Simulation summary

* amorphous In-Ga-Zn oxide (In:Ga:Zn = 4:1:1), O atom (neighbours Zn at 1.98 Å (which has 5 O), In at 2.06 Å (5 O), In at 2.11 Å (5 O)), defect-free, quenched sample 7, rearranged to a lower form, 1 eV broadening, energy scale calibrated to ZnO's measured peak: r²SCAN with a full core hole (remark: such values missed their lab check; a learned potential made the glass) O K-edge absorption threshold (taken at a cross-section of 0.25 Mb) 531.23 eV, E_centroid (O K-edge XAS, 528–548 eV) 538.38 eV, O K-edge XANES peak energy (peak 1 of 2) 534.1 eV, position of the 2nd of 2 oxygen K-edge absorption peaks 537.8 eV
* amorphous indium gallium zinc oxide with an atomic ratio of In:Ga:Zn = 1:3:6, O atom (neighbours Zn at 1.85 Å (which has 3 O), Zn at 2.03 Å (4 O), Zn at 2.07 Å (4 O), In at 2.18 Å (5 O)), quenched structure 8, no defects, broadening of 1 eV, energy axis shifted so the ZnO peak matches experiment: r²SCAN with half a core hole (remark: such values missed their lab check; a learned potential made the glass) O K-edge absorption threshold (taken at a cross-section of 0.25 Mb) 531.65 eV, E_centroid (O K-edge XAS, 528–548 eV) 538.89 eV, O K-edge XANES peak energy (peak 1 of 4) 533.5 eV, position of the 2nd of 4 oxygen K-edge absorption peaks 537.0 eV, photon energy at the 3rd of 4 O K-edge absorption maxima 538.9 eV, X-ray absorption peak energy Ep (O K edge, 4th of 4 peaks) 545.2 eV
* amorphous In-Ga-Zn oxide (In:Ga:Zn = 1:3:2), O atom (of a hydroxyl; neighbours Ga at 1.83 Å (which has 4 O), Zn at 1.92 Å (4 O); H at 0.981 Å; 0.98 Å from the defect) at interstitial H (charge +1; as a hydroxyl; nearest metals Ga at 2.4 Å, Zn at 2.6 Å, Ga at 2.7 Å, Ga at 2.9 Å and Zn at 3.0 Å), 1 eV broadening, energy scale calibrated to ZnO's measured peak: r²SCAN with a full core hole (remark: such values missed their lab check; a learned potential made the glass) O K-edge absorption threshold (taken at a cross-section of 0.25 Mb) 534.44 eV, E_centroid (O K-edge XAS, 528–548 eV) 539.78 eV, O K-edge XANES peak energy (peak 1 of 2) 537.5 eV, position of the 2nd of 2 oxygen K-edge absorption peaks 545.5 eV
* amorphous indium gallium zinc oxide with an atomic ratio of In:Ga:Zn = 2:1:1, O atom (neighbours Ga at 1.87 Å (which has 4 O), Ga at 1.92 Å (4 O), In at 2.15 Å (6 O)), quenched structure 7, no defects, broadening of 1 eV, energy axis shifted so the ZnO peak matches experiment: r²SCAN with a full core hole (remark: such values missed their lab check; a learned potential made the glass) O K-edge absorption threshold (taken at a cross-section of 0.25 Mb) 532.17 eV, E_centroid (O K-edge XAS, 528–548 eV) 538.32 eV, O K-edge XANES peak energy (peak 1 of 2) 533.8 eV, position of the 2nd of 2 oxygen K-edge absorption peaks 539.0 eV
* amorphous InGaZnO4 of low density (4.75 g/cm³), O atom (neighbours Ga at 1.87 Å (which has 4 O), Ga at 1.88 Å (4 O), Zn at 1.91 Å (4 O)), defect-free, quenched sample 5, 1 eV broadening, energy scale calibrated to ZnO's measured peak: r²SCAN with half a core hole (remark: such values missed their lab check; a learned potential made the glass) O K-edge absorption threshold (taken at a cross-section of 0.25 Mb) 532.72 eV, E_centroid (O K-edge XAS, 528–548 eV) 539.17 eV, O K-edge XANES peak energy (peak 1 of 2) 535.6 eV, position of the 2nd of 2 oxygen K-edge absorption peaks 537.8 eV
* non-crystalline Ga-Zn oxide of metal composition Ga:Zn = 1:5, O atom (of a hydroxyl; neighbours Zn at 1.97 Å (which has 4 O), Zn at 2.04 Å (4 O), Zn at 2.12 Å (5 O); H at 0.987 Å; 0.99 Å from the defect) at interstitial H (charge +1; as a hydroxyl; nearest metals Zn at 2.4 Å, Zn at 2.4 Å, Zn at 2.5 Å, Zn at 2.5 Å and Zn at 2.7 Å), broadening of 1 eV, energy axis shifted so the ZnO peak matches experiment: r²SCAN with half a core hole (remark: such values missed their lab check; a learned potential made the glass) O K-edge absorption threshold (taken at a cross-section of 0.25 Mb) 533.98 eV, E_centroid (O K-edge XAS, 528–548 eV) 540.17 eV, O K-edge XANES peak energy (peak 1 of 3) 538.8 eV, position of the 2nd of 3 oxygen K-edge absorption peaks 540.2 eV, photon energy at the 3rd of 3 O K-edge absorption maxima 546.4 eV
* non-crystalline In-Ga oxide of metal composition In:Ga = 1:5, O atom (neighbours Ga at 1.78 Å (which has 5 O), Ga at 1.78 Å (4 O); 3.88 Å from the defect) at an O vacancy (charge 0; the missing O was bonded to 2 In and 2 Ga; nearest metals Ga at 1.0 Å, Ga at 2.2 Å, In at 2.2 Å, In at 2.8 Å and Ga at 3.2 Å), broadening of 1 eV, energy axis shifted so the ZnO peak matches experiment: r²SCAN with half a core hole (remark: such values missed their lab check; a learned potential made the glass) O K-edge absorption threshold (taken at a cross-section of 0.25 Mb) 532.13 eV, E_centroid (O K-edge XAS, 528–548 eV) 538.86 eV, O K-edge XANES peak energy (peak 1 of 3) 534.4 eV, position of the 2nd of 3 oxygen K-edge absorption peaks 537.7 eV, photon energy at the 3rd of 3 O K-edge absorption maxima 544.4 eV
* non-crystalline In-Zn oxide of metal composition In:Zn = 2:1, O atom (neighbours In at 2.07 Å (which has 5 O), In at 2.12 Å (5 O), In at 2.16 Å (5 O)), quenched structure 7, no defects, broadening of 1 eV, energy axis shifted so the ZnO peak matches experiment: LAK with a full core hole on r²SCAN geometries (remark: such values missed their lab check; a learned potential made the glass) O K-edge absorption threshold (taken at a cross-section of 0.25 Mb) 531.35 eV, E_centroid (O K-edge XAS, 528–548 eV) 538.01 eV, O K-edge XANES peak energy (peak 1 of 5) 533.2 eV, position of the 2nd of 5 oxygen K-edge absorption peaks 535.4 eV, photon energy at the 3rd of 5 O K-edge absorption maxima 537.5 eV, X-ray absorption peak energy Ep (O K edge, 4th of 5 peaks) 540.2 eV
* amorphous indium gallium zinc oxide with an atomic ratio of In:Ga:Zn = 4:2:3, O atom (of a hydroxyl; neighbours In at 2.17 Å (which has 5 O), In at 2.32 Å (6 O), In at 2.34 Å (6 O); H at 0.974 Å; 0.97 Å from the defect) at interstitial H (charge +1; as a hydroxyl; nearest metals Zn at 2.4 Å, In at 2.4 Å, In at 2.7 Å, In at 2.8 Å and In at 3.0 Å), broadening of 1 eV, energy axis shifted so the ZnO peak matches experiment: LAK with a full core hole on r²SCAN geometries (remark: such values missed their lab check; a learned potential made the glass) O K-edge absorption threshold (taken at a cross-section of 0.25 Mb) 533.29 eV, E_centroid (O K-edge XAS, 528–548 eV) 539.53 eV, O K-edge XANES peak energy (peak 1 of 4) 534.9 eV, position of the 2nd of 4 oxygen K-edge absorption peaks 539.0 eV, photon energy at the 3rd of 4 O K-edge absorption maxima 542.1 eV, X-ray absorption peak energy Ep (O K edge, 4th of 4 peaks) 546.8 eV
* amorphous In-Ga oxide (In:Ga = 3:1), O atom (neighbours Ga at 1.85 Å (which has 5 O), In at 2.11 Å (6 O), In at 2.21 Å (7 O), In at 2.26 Å (5 O)), defect-free, quenched sample 8, 1 eV broadening, energy scale calibrated to ZnO's measured peak: r²SCAN with half a core hole (remark: such values missed their lab check; a learned potential made the glass) O K-edge absorption threshold (taken at a cross-section of 0.25 Mb) 532.29 eV, E_centroid (O K-edge XAS, 528–548 eV) 538.80 eV, O K-edge XANES peak energy (peak 1 of 3) 534.1 eV, position of the 2nd of 3 oxygen K-edge absorption peaks 537.5 eV, photon energy at the 3rd of 3 O K-edge absorption maxima 540.7 eV
* In2O3 with an amorphous structure, O atom (neighbours In at 2.09 Å (which has 6 O), In at 2.16 Å (5 O), In at 2.19 Å (5 O), In at 2.26 Å (6 O)), quenched structure 7, no defects, broadening of 1 eV, energy axis shifted so the ZnO peak matches experiment: r²SCAN with half a core hole (remark: such values missed their lab check; a learned potential made the glass) O K-edge absorption threshold (taken at a cross-section of 0.25 Mb) 531.54 eV, E_centroid (O K-edge XAS, 528–548 eV) 538.66 eV, O K-edge XANES peak energy (peak 1 of 3) 533.5 eV, position of the 2nd of 3 oxygen K-edge absorption peaks 537.8 eV, photon energy at the 3rd of 3 O K-edge absorption maxima 540.1 eV
* amorphous indium gallium zinc oxide with an atomic ratio of In:Ga:Zn = 1:4:1, O atom (neighbours Ga at 1.85 Å (which has 4 O), Zn at 1.97 Å (4 O), Ga at 2.09 Å (5 O), In at 2.21 Å (5 O)), quenched structure 5, no defects, broadening of 1 eV, energy axis shifted so the ZnO peak matches experiment: r²SCAN with a full core hole (remark: such values missed their lab check; a learned potential made the glass) O K-edge absorption threshold (taken at a cross-section of 0.25 Mb) 532.80 eV, E_centroid (O K-edge XAS, 528–548 eV) 538.76 eV, O K-edge XANES peak energy (peak 1 of 3) 535.2 eV, position of the 2nd of 3 oxygen K-edge absorption peaks 539.8 eV, photon energy at the 3rd of 3 O K-edge absorption maxima 546.1 eV
* non-crystalline In-Zn oxide of metal composition In:Zn = 1:2, O atom (neighbours Zn at 1.95 Å (which has 4 O), In at 2.02 Å (5 O), In at 2.04 Å (4 O); 2.39 Å from the defect) at an O vacancy (charge +2; the missing O was bonded to 3 In and 1 Zn; nearest metals In at 2.3 Å, Zn at 2.5 Å, In at 2.7 Å, In at 3.2 Å and In at 3.3 Å), broadening of 1 eV, energy axis shifted so the ZnO peak matches experiment: r²SCAN with a full core hole (remark: such values missed their lab check; a learned potential made the glass) O K-edge absorption threshold (taken at a cross-section of 0.25 Mb) 531.35 eV, E_centroid (O K-edge XAS, 528–548 eV) 538.36 eV, O K-edge XANES peak energy (peak 1 of 2) 533.0 eV, position of the 2nd of 2 oxygen K-edge absorption peaks 536.5 eV
* non-crystalline In-Zn oxide of metal composition In:Zn = 5:1, O atom (neighbours In at 2.07 Å (which has 5 O), In at 2.07 Å (6 O), In at 2.26 Å (6 O), In at 2.48 Å (6 O); 2.74 Å from the defect) at an O vacancy (charge +2; the missing O was bonded to 1 In and 2 Zn; nearest metals In at 2.2 Å, Zn at 2.3 Å, Zn at 2.5 Å, In at 3.2 Å and In at 3.7 Å), broadening of 1 eV, energy axis shifted so the ZnO peak matches experiment: r²SCAN with half a core hole (remark: such values missed their lab check; a learned potential made the glass) O K-edge absorption threshold (taken at a cross-section of 0.25 Mb) 530.53 eV, E_centroid (O K-edge XAS, 528–548 eV) 538.39 eV, O K-edge XANES peak energy (peak 1 of 3) 533.8 eV, position of the 2nd of 3 oxygen K-edge absorption peaks 540.2 eV, photon energy at the 3rd of 3 O K-edge absorption maxima 546.3 eV
* amorphous indium gallium zinc oxide with an atomic ratio of In:Ga:Zn = 3:1:2, O atom (of a hydroxyl; neighbours Zn at 1.88 Å (which has 4 O), Zn at 1.97 Å (5 O); H at 0.972 Å; 0.97 Å from the defect) at interstitial H (charge +1; as a hydroxyl; nearest metals Zn at 2.3 Å, Zn at 2.5 Å, Zn at 2.8 Å, Ga at 3.1 Å and Zn at 3.1 Å), broadening of 1 eV, energy axis shifted so the ZnO peak matches experiment: r²SCAN with a full core hole (remark: such values missed their lab check; a learned potential made the glass) O K-edge absorption threshold (taken at a cross-section of 0.25 Mb) 533.58 eV, E_centroid (O K-edge XAS, 528–548 eV) 539.40 eV, O K-edge XANES peak energy (peak 1 of 2) 536.8 eV, position of the 2nd of 2 oxygen K-edge absorption peaks 547.2 eV
* amorphous indium gallium zinc oxide with an atomic ratio of In:Ga:Zn = 2:1:2, O atom (neighbours Zn at 2.09 Å (which has 4 O), In at 2.22 Å (5 O), In at 2.23 Å (5 O), In at 2.34 Å (7 O)), quenched structure 5, no defects, broadening of 1 eV, energy axis shifted so the ZnO peak matches experiment: LAK with a full core hole on r²SCAN geometries (remark: such values missed their lab check; a learned potential made the glass) O K-edge absorption threshold (taken at a cross-section of 0.25 Mb) 531.27 eV, E_centroid (O K-edge XAS, 528–548 eV) 537.97 eV, O K-edge XANES peak energy (peak 1 of 4) 532.6 eV, position of the 2nd of 4 oxygen K-edge absorption peaks 535.9 eV, photon energy at the 3rd of 4 O K-edge absorption maxima 539.4 eV, X-ray absorption peak energy Ep (O K edge, 4th of 4 peaks) 546.1 eV
* non-crystalline In-Ga oxide of metal composition In:Ga = 1:1, O atom (neighbours Ga at 1.93 Å (which has 6 O), In at 2.09 Å (5 O), In at 2.12 Å (6 O)), quenched structure 5, no defects, broadening of 1 eV, energy axis shifted so the ZnO peak matches experiment: r²SCAN with a full core hole (remark: such values missed their lab check; a learned potential made the glass) O K-edge absorption threshold (taken at a cross-section of 0.25 Mb) 531.36 eV, E_centroid (O K-edge XAS, 528–548 eV) 538.35 eV, O K-edge XANES peak energy (peak 1 of 2) 533.8 eV, position of the 2nd of 2 oxygen K-edge absorption peaks 539.2 eV
* amorphous indium gallium zinc oxide with an atomic ratio of In:Ga:Zn = 3:2:1, O atom (neighbours Ga at 1.87 Å (which has 4 O), Zn at 1.91 Å (3 O), In at 2.18 Å (5 O), In at 2.48 Å (6 O); 2.47 Å from the defect) at an O vacancy (charge +2; the missing O was bonded to 2 In, 1 Ga and 1 Zn; nearest metals In at 2.3 Å, In at 2.3 Å, Ga at 2.3 Å, Zn at 2.4 Å and Ga at 3.6 Å), broadening of 1 eV, energy axis shifted so the ZnO peak matches experiment: LAK with a full core hole on r²SCAN geometries (remark: such values missed their lab check; a learned potential made the glass; includes a lasting rearrangement of the glass) O K-edge absorption threshold (taken at a cross-section of 0.25 Mb) 532.54 eV, E_centroid (O K-edge XAS, 528–548 eV) 538.31 eV, O K-edge XANES peak energy (peak 1 of 2) 534.7 eV, position of the 2nd of 2 oxygen K-edge absorption peaks 538.4 eV
* non-crystalline In-Zn oxide of metal composition In:Zn = 1:1, mean spectrum of 8 random O atoms, quenched structure 5, no defects, broadening of 1 eV, energy axis shifted so the ZnO peak matches experiment: r²SCAN with half a core hole (remark: such values missed their lab check; a learned potential made the glass) O K-edge absorption threshold (taken at a cross-section of 0.25 Mb) 531.47 eV, E_centroid (O K-edge XAS, 528–548 eV) 538.36 eV, O K-edge XANES peak energy (peak 1 of 2) 533.7 eV, position of the 2nd of 2 oxygen K-edge absorption peaks 537.9 eV
* non-crystalline In-Ga oxide of metal composition In:Ga = 2:1, O atom (neighbours Ga at 1.89 Å (which has 4 O), In at 2.25 Å (6 O), In at 2.26 Å (6 O), In at 2.36 Å (6 O)), quenched structure 8, no defects, broadening of 1 eV, energy axis shifted so the ZnO peak matches experiment: r²SCAN with half a core hole (remark: such values missed their lab check; a learned potential made the glass) O K-edge absorption threshold (taken at a cross-section of 0.25 Mb) 532.16 eV, E_centroid (O K-edge XAS, 528–548 eV) 538.13 eV, O K-edge XANES peak energy (peak 1 of 2) 534.4 eV, position of the 2nd of 2 oxygen K-edge absorption peaks 538.2 eV
* non-crystalline Ga-Zn oxide of metal composition Ga:Zn = 5:1, O atom (neighbours Ga at 1.81 Å (which has 4 O), Ga at 1.90 Å (3 O), Zn at 1.96 Å (4 O); 3.1 Å from the defect) at an O vacancy (charge 0; the missing O was bonded to 3 Ga; nearest metals Ga at 1.5 Å, Ga at 1.5 Å, Ga at 2.4 Å, Ga at 2.9 Å and Ga at 3.3 Å), broadening of 1 eV, energy axis shifted so the ZnO peak matches experiment: LAK with a full core hole on r²SCAN geometries (remark: such values missed their lab check; a learned potential made the glass) O K-edge absorption threshold (taken at a cross-section of 0.25 Mb) 532.35 eV, E_centroid (O K-edge XAS, 528–548 eV) 538.68 eV, O K-edge XANES peak energy (peak 1 of 3) 534.8 eV, position of the 2nd of 3 oxygen K-edge absorption peaks 537.5 eV, photon energy at the 3rd of 3 O K-edge absorption maxima 547.3 eV
* amorphous indium gallium zinc oxide with an atomic ratio of In:Ga:Zn = 2:2:1, O atom (of a hydroxyl; neighbours Ga at 1.86 Å (which has 4 O), In at 2.09 Å (6 O); H at 1.034 Å; 1.03 Å from the defect) at interstitial H (charge +1; as a hydroxyl; nearest metals Ga at 2.5 Å, Ga at 2.5 Å, In at 2.6 Å, Ga at 2.7 Å and In at 3.1 Å), broadening of 1 eV, energy axis shifted so the ZnO peak matches experiment: r²SCAN with a full core hole (remark: such values missed their lab check; a learned potential made the glass) O K-edge absorption threshold (taken at a cross-section of 0.25 Mb) 533.38 eV, E_centroid (O K-edge XAS, 528–548 eV) 539.79 eV, O K-edge XANES peak energy (peak 1 of 4) 534.7 eV, position of the 2nd of 4 oxygen K-edge absorption peaks 537.4 eV, photon energy at the 3rd of 4 O K-edge absorption maxima 540.3 eV, X-ray absorption peak energy Ep (O K edge, 4th of 4 peaks) 542.9 eV
* non-crystalline In-Ga oxide of metal composition In:Ga = 1:2, O atom (neighbours Ga at 1.82 Å (which has 4 O), Ga at 1.84 Å (4 O), In at 2.52 Å (6 O)), quenched structure 7, no defects, broadening of 1 eV, energy axis shifted so the ZnO peak matches experiment: r²SCAN with half a core hole (remark: such values missed their lab check; a learned potential made the glass) O K-edge absorption threshold (taken at a cross-section of 0.25 Mb) 532.11 eV, E_centroid (O K-edge XAS, 528–548 eV) 538.55 eV, O K-edge XANES peak energy (peak 1 of 2) 534.7 eV, position of the 2nd of 2 oxygen K-edge absorption peaks 537.7 eV
* amorphous indium gallium zinc oxide with an atomic ratio of In:Ga:Zn = 10:1:1, O atom (neighbours Ga at 1.87 Å (which has 4 O), Zn at 2.07 Å (5 O), In at 2.18 Å (5 O), In at 2.18 Å (6 O)), quenched structure 5, no defects, broadening of 1 eV, energy axis shifted so the ZnO peak matches experiment: r²SCAN with a full core hole (remark: such values missed their lab check; a learned potential made the glass) O K-edge absorption threshold (taken at a cross-section of 0.25 Mb) 532.51 eV, E_centroid (O K-edge XAS, 528–548 eV) 538.63 eV, O K-edge XANES peak energy (peak 1 of 3) 535.7 eV, position of the 2nd of 3 oxygen K-edge absorption peaks 545.3 eV, photon energy at the 3rd of 3 O K-edge absorption maxima 547.1 eV
* Ga2O3 with an amorphous structure, O atom (neighbours Ga at 1.84 Å (which has 4 O), Ga at 1.88 Å (5 O), Ga at 1.89 Å (4 O)), quenched structure 5, no defects, broadening of 1 eV, energy axis shifted so the ZnO peak matches experiment: LAK with a full core hole on r²SCAN geometries (remark: such values missed their lab check; a learned potential made the glass) O K-edge absorption threshold (taken at a cross-section of 0.25 Mb) 533.41 eV, E_centroid (O K-edge XAS, 528–548 eV) 538.66 eV, O K-edge XANES peak energy (peak 1 of 3) 535.1 eV, position of the 2nd of 3 oxygen K-edge absorption peaks 537.9 eV, photon energy at the 3rd of 3 O K-edge absorption maxima 544.8 eV
* amorphous indium gallium zinc oxide with an atomic ratio of In:Ga:Zn = 2:1:3, O atom (neighbours Ga at 1.88 Å (which has 4 O), Ga at 1.90 Å (5 O), Zn at 1.96 Å (4 O)), quenched structure 3, no defects, broadening of 1 eV, energy axis shifted so the ZnO peak matches experiment: r²SCAN with a full core hole (remark: such values missed their lab check; a learned potential made the glass) O K-edge absorption threshold (taken at a cross-section of 0.25 Mb) 532.22 eV, E_centroid (O K-edge XAS, 528–548 eV) 538.81 eV, O K-edge XANES peak energy (peak 1 of 2) 534.5 eV, position of the 2nd of 2 oxygen K-edge absorption peaks 538.3 eV
* amorphous In-Zn oxide (In:Zn = 1:5), O atom (neighbours Zn at 1.88 Å (which has 4 O), Zn at 1.98 Å (4 O), Zn at 2.12 Å (4 O), In at 2.30 Å (6 O)), defect-free, quenched sample 3, 1 eV broadening, energy scale calibrated to ZnO's measured peak: r²SCAN with half a core hole (remark: such values missed their lab check; a learned potential made the glass) O K-edge absorption threshold (taken at a cross-section of 0.25 Mb) 531.26 eV, E_centroid (O K-edge XAS, 528–548 eV) 538.73 eV, O K-edge XANES peak energy (peak 1 of 4) 534.0 eV, position of the 2nd of 4 oxygen K-edge absorption peaks 536.6 eV, photon energy at the 3rd of 4 O K-edge absorption maxima 540.6 eV, X-ray absorption peak energy Ep (O K edge, 4th of 4 peaks) 543.1 eV
* non-crystalline Ga-Zn oxide of metal composition Ga:Zn = 1:2, O atom (neighbours Ga at 1.88 Å (which has 5 O), Zn at 1.97 Å (4 O), Zn at 1.98 Å (3 O), Zn at 1.98 Å (3 O); 2.61 Å from the defect) at an O vacancy (charge 0; the missing O was bonded to 1 Ga and 2 Zn; nearest metals Ga at 1.5 Å, Zn at 1.5 Å, Zn at 2.1 Å, Ga at 3.2 Å and Zn at 3.4 Å), broadening of 1 eV, energy axis shifted so the ZnO peak matches experiment: r²SCAN with half a core hole (remark: such values missed their lab check; a learned potential made the glass) O K-edge absorption threshold (taken at a cross-section of 0.25 Mb) 531.62 eV, E_centroid (O K-edge XAS, 528–548 eV) 539.16 eV, O K-edge NEXAFS peak energy (sole peak) 537.5 eV
* amorphous In-Ga-Zn oxide (In:Ga:Zn = 1:2:1), O atom (neighbours Ga at 1.91 Å (which has 3 O), In at 2.09 Å (6 O), In at 2.10 Å (6 O); 3.18 Å from the defect) at an O vacancy (charge 0; the missing O was bonded to 1 In and 2 Ga; nearest metals Ga at 1.5 Å, Ga at 1.8 Å, In at 2.9 Å, In at 2.9 Å and Zn at 3.2 Å), 1 eV broadening, energy scale calibrated to ZnO's measured peak: r²SCAN with half a core hole (remark: such values missed their lab check; a learned potential made the glass) O K-edge absorption threshold (taken at a cross-section of 0.25 Mb) 531.26 eV, E_centroid (O K-edge XAS, 528–548 eV) 538.66 eV, O K-edge XANES peak energy (peak 1 of 2) 533.3 eV, position of the 2nd of 2 oxygen K-edge absorption peaks 539.3 eV
* amorphous In-Ga-Zn oxide (In:Ga:Zn = 5:1:3), O atom (neighbours Ga at 1.84 Å (which has 4 O), Zn at 1.94 Å (4 O), Zn at 2.20 Å (5 O), Zn at 2.40 Å (5 O); 3.26 Å from the defect) at an O vacancy (charge +2; the missing O was bonded to 2 In and 2 Zn; nearest metals Zn at 2.4 Å, In at 2.6 Å, Zn at 2.6 Å, In at 2.7 Å and In at 3.3 Å), 1 eV broadening, energy scale calibrated to ZnO's measured peak: LAK with a full core hole on r²SCAN geometries (remark: such values missed their lab check; a learned potential made the glass; includes a lasting rearrangement of the glass) O K-edge absorption threshold (taken at a cross-section of 0.25 Mb) 531.35 eV, E_centroid (O K-edge XAS, 528–548 eV) 538.25 eV, O K-edge XANES peak energy (peak 1 of 2) 534.8 eV, position of the 2nd of 2 oxygen K-edge absorption peaks 537.6 eV
* non-crystalline In-Zn oxide of metal composition In:Zn = 1:3, O atom (of a hydroxyl; neighbours Zn at 1.94 Å (which has 4 O), In at 2.07 Å (6 O); H at 1.001 Å; 1.0 Å from the defect) at interstitial H (charge +1; as a hydroxyl; nearest metals Zn at 2.4 Å, Zn at 2.5 Å, In at 2.6 Å, In at 2.9 Å and Zn at 2.9 Å), broadening of 1 eV, energy axis shifted so the ZnO peak matches experiment: LAK with a full core hole on r²SCAN geometries (remark: such values missed their lab check; a learned potential made the glass; includes a lasting rearrangement of the glass) O K-edge absorption threshold (taken at a cross-section of 0.25 Mb) 533.28 eV, E_centroid (O K-edge XAS, 528–548 eV) 539.61 eV, O K-edge XANES peak energy (peak 1 of 2) 536.9 eV, position of the 2nd of 2 oxygen K-edge absorption peaks 539.0 eV
* amorphous indium gallium zinc oxide with an atomic ratio of In:Ga:Zn = 2:3:1, O atom (neighbours Ga at 1.89 Å (which has 5 O), Zn at 2.12 Å (5 O), In at 2.24 Å (6 O), In at 2.33 Å (6 O)), quenched structure 3, no defects, broadening of 1 eV, energy axis shifted so the ZnO peak matches experiment: LAK with a full core hole on r²SCAN geometries (remark: such values missed their lab check; a learned potential made the glass) O K-edge absorption threshold (taken at a cross-section of 0.25 Mb) 531.79 eV, E_centroid (O K-edge XAS, 528–548 eV) 538.30 eV, O K-edge XANES peak energy (peak 1 of 2) 533.2 eV, position of the 2nd of 2 oxygen K-edge absorption peaks 538.4 eV